Simulation summary

hexagonal YIrAl (P6̄2m); N12; theoretical band gap: 0.00 eV
V2Sn2S7Se (P3m1), at 1 GPa; HSE06; theoretical band gap: 0.00 eV
tetragonal GeSi₂C₂Sn (I4̄m2); HISS (remark: doubtful); theoretical band gap: 0.32 eV
orthorhombic TcPt₃O₆ (Cmmm), ε_biax = +3% in the (010) plane, all other strains zero; vdW-DF3-opt1; theoretical band gap: 0.00 eV
monoclinic RbCaVI₂Cl₄ (C2), AFM, alternating (010) planes; WC (remark: doubtful: the gap is so narrow that the bands may be crossed or inverted); theoretical band gap: 0.09 eV
monoclinic Hf₃Ni₄Zn₂ (C2/m); r²SCAN+rVV10; theoretical band gap: 0.00 eV
triclinic C₈H₉NSe (P1̄); HSEsol; theoretical band gap: 2.83 eV
orthorhombic Hf₂N₂Se (Immm); HSE12; theoretical band gap: 3.22 eV